HSEsol gives the (11-20) surface plane of B2NP (R3m, #160) (slab thickness = 8.7 Å) an electron affinity of 4.2 eV.
PBEsol+D3 predicts that a 2D form of Bi3SbTe6 (Cm, #8) (2 ML) has a theoretical smallest direct gap of 0.513 eV.
DFT-PBEsol predicts that a neutral aluminum vacancy defect in InAlO3 (P63/mmc, #194) (30-atom supercell, referenced to the pure elements) has a formation energy of 12.0 eV.
DFT-r2SCAN gives the (010) surface plane of CaAg (Cmcm, #63) (slab thickness = 22.8 Å) (remark: doubtful: it includes the strain energy of another functional's geometry) a surface energy of 0.6 J/m2.